La2Pt3AuZn4 (P-4m2) | r2SCAN meta-GGA | reflectivity (450 nm): 48 % | reflectivity (550 nm): 49 % | reflectivity (633 nm): 61 % | reflectivity (650 nm): 62 %
Bi₆VO₁₂ (bismuth vanadium oxide) (R-3, rhombohedral) | r2SCAN meta-GGA | reflectivity (450 nm): 16 % | reflectivity (550 nm): 34 % | reflectivity (633 nm): 32 % | reflectivity (650 nm): 30 %